formula  symmetry  system  functional  net μ_spin per cell [μB]  highest spin moment of any atom [μB]
wolframite-type ScNbO4  P2/c  Mo substituting for Nb, 1 in 4  PBEsol  1  0.488
AlTlI4  P21/c, monoclinic  neutral vacancy on the I sublattice (V_I) (site 2 of 4), 24-atom cell  TASK  1.004  0.237